Formula & Space group & Case & Method & Remark & Result \\
\hline
c-[CCH(O)CH2CH2CCHCH2CH2]* + O* → c-[CCH(O)CH2CH2CCHCH2CH]* + OH* on Ir(111) & - & - & harmonic transition-state theory on r²SCAN+rVV10//rev-vdW-DF2 & the same calculation in rev-vdW-DF2 missed its lab check on barriers & log10 of the site-normalized forward rate constant in s⁻¹ at unit coverages, 200 °C 3.3; log10 of the site-normalized forward rate constant in s⁻¹ at unit coverages, 300 °C 5.0; log10 of the site-normalized forward rate constant in s⁻¹ at unit coverages, 400 °C 6.3; 300 °C reverse rate constant per site at unit coverages, log10(k/s⁻¹) 1.8 \\
the reaction CH2CC* → CHCC* + H* on Mo(110) & - & - & harmonic transition-state theory on RPBE//rev-vdW-DF2 & - & base-10 logarithm of the forward reaction rate constant in s⁻¹ at 200 °C 6.4; base-10 logarithm of the forward reaction rate constant in s⁻¹ at 300 °C 7.5; base-10 logarithm of the forward reaction rate constant in s⁻¹ at 400 °C 8.3; 300 °C reverse rate constant per site at unit coverages, log10(k/s⁻¹) 4.7 \\
gas-phase ion-pair formation e⁻ + BMe2(OEt) → BMe2⁺ + OEt⁻ + e⁻ & - & - & CCSD(T)//ωB97X-D3(BJ) & not checked against measurements & 0 K thermochemical threshold energy 10.31 eV \\
polar orthorhombic Hf0.5Zr0.5O2 whose cation sites are 3.12% La and 3.12% Ga, with 1.56% of the O sites vacant to compensate & - & zero stress, single Hf15Zr15LaGaO63 SQS, homogeneous polarization switching via the tetragonal phase & PBEsol & not checked against measurements; the tetragonal structure is distorted & ΔEsw (switching barrier) 44.2 meV per formula unit; energy offset of the reversed-polarization state from the starting state, without dopant migration 21.8 meV per formula unit; spontaneous polarization Ps (half the switched charge along c) 48.3 μC/cm2 \\
(0001) surface of GaN, three quarters of its topmost gallium atoms capped by NH2 and the remainder by NH3, after exchanging 8.6 NH2 per square nanometer for fluorine & - & lateral cell area of 1.05 nm² & RPBE//r²SCAN+rVV10 & the polar slab has an unscreened field & shift of the vacuum level from the unmodified surface, relative to the potential deep in the slab 1.93 eV \\
the reaction Ti(N(CH3)2)2Cl2* + AlI3* → Ti(N(CH3)2)2Cl* + AlClI3* on Al-terminated Al3Ti(110) & - & - & rev-vdW-DF2 & this method puts whole depositions too far uphill; a bond is so stretched that an adsorbate may be little more than its pieces & ΔrE for separately adsorbed species 0.76 eV \\
gaseous In(C5Me5)Me2 & - & name: dimethyl(pentamethylcyclopentadienyl)indium & ωB97M-V//ωB97X-D3(BJ) & - & In 5p AO contribution to the excess-electron MO (rearranged anion) 46 %; In 5s AO contribution to the excess-electron MO (rearranged anion) 20 %; C 2p AO contribution to the excess-electron MO (rearranged anion) 20 %; H 1s AO contribution to the excess-electron MO (rearranged anion) 5 %; added-electron MO fraction not in occupied free-atom subshells, rearranged anion 5 %; RMS radius of the excess-electron orbital in the rearranged anion 2.4 Å \\
Al3Nb (niobium trialuminide) & I4/mmm & randomly distributed Nb vacancies, D0_22 phase, defects on 48% of Nb sites, or 12.0 per 100 total sites & PBEsol & a cell changed shape, which a film might not allow & typical nearest-neighbour Nb–Nb separation 3.74 Å; typical distance d(Nb–Al) to the closest Al atom 2.69 Å; typical nearest-neighbour Al–Al separation 2.68 Å \\
breakup of surface-bound Al(CH3CH(CH2)CH3)Cl into AlCl and CH3CH(CH2)CH3 adsorbates on aluminum-terminated gamma-TiAl(110) & - & - & RPBE//rev-vdW-DF2 & this method puts whole depositions too far uphill & ΔrE for separately adsorbed species 0.26 eV \\
gaseous ZnEt2(OMe2) & - & name: (dimethyl ether)diethylzinc & ωB97X-D3(BJ) & - & ZPE 5.753 eV \\
Sn interstitial inside the layer of free-standing monolayer 1T-SnSe2 & - & - & r²SCAN+rVV10 & - & charge state with the lowest formation energy at midgap EF 1 e \\
reaction Rh(C2H4)2(Cp)* → Rh(cyclo[CCHCHCHCH])(C2H4)2* + H* on Rh(111) precovered with 3.8 NH per nm² & - & simulation cell of 1.57 nm² in the surface plane & harmonic transition-state theory on RPBE//rev-vdW-DF2 & may be too fast, as any rise to the separated fragments isn't counted; the reactant is unbound in this method, so this means little & base-10 logarithm of the forward reaction rate constant in s⁻¹ at 200 °C 8.2; base-10 logarithm of the forward reaction rate constant in s⁻¹ at 300 °C 9.0; base-10 logarithm of the forward reaction rate constant in s⁻¹ at 400 °C 9.6 \\